DFT results

ruthenium (Ru) [P6$_{3}$/mmc], Al_Ru at the (10-11) CTB | r²SCAN (remark: not checked against measurements) | segregation energy at the smaller site in the fault plane (negative = bound) -0.422 eV
titanium nitride (TiN) [Fm-3m], Ga_Ti at the unstable stacking fault along the 1/2[1-10] slip path on (110) | RPBE on r2SCAN geometries (remark: not checked against measurements; the reference site may not be converged) | E$_{seg}$ at the site nearest the fault plane, negative for binding -0.336 eV
RuAl [Pm-3m], Co on Ru's site at the antiphase boundary on (112), with a shift of 1/2[11-1], after sliding sideways from the ideal structure | r²SCAN (remark: not checked against measurements; the guest's magnetic state differs between sites; this method probably overstates the magnetism) | E$_{seg}$ at the site nearest the fault plane, negative for binding -0.173 eV
single O-for-Al substitution in the terminating Al plane of NiAl(100), off-site relaxation of O | rev-vdW-DF2 (remark: this method missed its lab check on pure metals; metastable, as the impurity lies over 1 eV lower away from the site) | E$_{segr}$ from a like site at 5.7 Å depth to this site (negative if exothermic) -2.56 eV
molybdenum (Mo) [Im-3m], As_Mo at the unstable stacking fault along the 1/2[11-1] slip path on (112) | PBEsol on r2SCAN geometries (remark: not checked against measurements) | E$_{seg}$ at the site nearest the fault plane, negative for binding -1.057 eV
H_Si in CoSi(100) (Co/Si-terminated, site depth 0.6 Å), H sits at the side of the vacancy, whose formation is included | r2SCAN+rVV10 on rescaled rev-vdW-DF2 geometries (remark: the same calculation in rev-vdW-DF2 missed its lab check on pure metals; the slab may have a lower magnetic state) | E$_{segr}$ from a like site at 4.4 Å depth to this site (negative if exothermic) -0.15 eV
iridium (Ir) [Fm-3m], As_Ir at the (111) intrinsic stacking fault | PBEsol on r2SCAN geometries (remark: not checked against measurements) | E$_{seg}$ at the site nearest the fault plane, negative for binding -0.329 eV
zinc telluride (ZnTe) [F-43m], Br_Te at the (111) CTB, rotation twin, q = +1 | r²SCAN (remark: not checked against measurements) | dopant segregation energy at the site closest to the fault plane, taken from the side of the polar fault with the lower dopant energy, negative values meaning segregation is favored -0.011 eV
niobium (Nb) [Im-3m], Ir_Nb at the (112) CTB, laterally displaced from the ideal structure | PBEsol on r2SCAN geometries (remark: not checked against measurements) | E$_{seg}$ at the site nearest the fault plane, negative for binding 0.165 eV | segregation energy at the lowest-energy site near the fault (negative = bound) 0.128 eV
GaN [F-43m], Sn on Ga's site at the intrinsic stacking fault on (111), charge +1 | PBEsol on r2SCAN geometries (remark: not checked against measurements) | dopant segregation energy at the site closest to the fault plane, taken from the side of the polar fault with the lower dopant energy, negative values meaning segregation is favored 0.069 eV | minimum segregation energy over sites near the planar fault, for the side of the polar fault on which the defect has the lower energy, negative if bound to the fault -0.004 eV
N-terminated ε-TaN(10-11) with one Ta atom 0.6 Å below the surface replaced by Si | r2SCAN+rVV10 on rescaled rev-vdW-DF2 geometries (remark: the same calculation in rev-vdW-DF2 missed its lab check on pure metals; reference state: metastable, as a structure with a displaced host atom lies lower) | E$_{segr}$ from a like site at 3.7 Å depth to this site (negative if exothermic) -3.36 eV
gallium arsenide (GaAs) [F-43m], As vacancy at the antiphase boundary on (110), laterally displaced from the ideal structure, net charge +1 e (e > 0) | PBEsol on rescaled r2SCAN geometries (VASP) (remark: not checked against measurements; the reference site may not be converged) | E$_{seg}$ at the site nearest the fault plane, negative for binding -0.750 eV
silicon carbide (SiC) [P6$_{3}$mc], one Se atom replacing one Si atom at the (0001)-plane stacking fault SF(4,1), 4H polytype, Zhdanov notation read towards the Si face, charge state 0 | HSE06 on r2SCAN geometries (VASP) (remark: not checked against measurements; a lower structure may be missing) | E$_{seg}$ (site nearest the SF plane vs. bulk k site, negative = bound) 0.052 eV | ΔE$_{seg}$ (most stable site near the fault vs. bulk cubic site, < 0 if bound) -0.014 eV
silver (Ag) [Fm-3m], Te_Ag at the unstable stacking fault along the 1/6[11-2] slip path on (111) | r²SCAN (remark: not checked against measurements) | E$_{seg}$ at the site nearest the fault plane, negative for binding -0.121 eV | Δγ per 1% of sites (dilute random solution estimate) -4.3 mJ/m²
gold (Au) [Fm-3m], Ag_Au at the unstable stacking fault along the 1/6[11-2] slip path on (111) | PBEsol on r2SCAN geometries (remark: not checked against measurements) | E$_{seg}$ at the site nearest the fault plane, negative for binding 0.023 eV | segregation energy at the lowest-energy site near the fault (negative = bound) 0.001 eV
ZnO [P63mc], Cd on Zn's site at the prismatic stacking fault on (11-20), with a shift of 1/2[1-101], charge 0 | PBEsol on r2SCAN geometries (remark: not checked against measurements) | E$_{seg}$ at the site nearest the fault plane, negative for binding -0.108 eV
germanium (Ge) [Fd-3m], Hf_Ge at the (111) intrinsic stacking fault, in the q = 0 charge state | r2SCAN (VASP) (remark: not checked against measurements) | E$_{seg}$ at the site nearest the fault plane, negative for binding -0.221 eV | Δγ per 1% of sites (dilute random solution estimate) -8.9 mJ/m²
titanium (Ti) [P6$_{3}$/mmc], substitutional W solute on the Ti site at the (0001) deformation fault (I2) | PBEsol on r2SCAN geometries (remark: not checked against measurements) | E$_{seg}$ at the site nearest the fault plane, negative for binding -0.259 eV
indium nitride (InN) [P6$_{3}$mc], interstitial copper atom at an I₂-type stacking fault on (0001), in the q = +1 charge state | r²SCAN (remark: not checked against measurements) | minimum segregation energy over sites in the planar fault, for the side of the polar fault on which the defect has the lower energy, negative if bound to the fault -0.106 eV
copper (Cu) [Fm-3m], Mn_Cu at the unstable stacking fault along the 1/2[1-10] slip path on (110) | r²SCAN (remark: not checked against measurements) | E$_{seg}$ at the site nearest the fault plane, negative for binding 0.028 eV | segregation energy at the lowest-energy site near the fault (negative = bound) -0.063 eV
C_Ni in the outermost plane of δ-Ni$_{2}$Si(100) (Ni termination), indexed with b < a < c, C off-site after relaxation | BEEF-vdW on rescaled rev-vdW-DF2 geometries (remark: the same calculation in rev-vdW-DF2 missed its lab check on pure metals) | E$_{segr}$ from a like site at 4.4 Å depth to this site (negative if exothermic) -1.71 eV
RhAl [Pm-3m], W on Al's site at the antiphase boundary on (110), with a shift of 1/2[1-11], after sliding sideways from the ideal structure | RPBE on r2SCAN geometries (remark: not checked against measurements) | E$_{seg}$ at the site nearest the fault plane, negative for binding -1.194 eV
tungsten (W) [Im-3m], Cu_W at the unstable stacking fault along the 1/2[11-1] slip path on (112) | PBEsol on r2SCAN geometries (remark: not checked against measurements; the reference site may not be converged) | E$_{seg}$ at the site nearest the fault plane, negative for binding -0.988 eV
Rh [Fm-3m], Nb on Rh's site at the top of the slip by 1/6[11-2] on (111) | RPBE on r2SCAN geometries (remark: not checked against measurements) | E$_{seg}$ at the site nearest the fault plane, negative for binding -0.001 eV | segregation energy at the lowest-energy site near the fault (negative = bound) -0.135 eV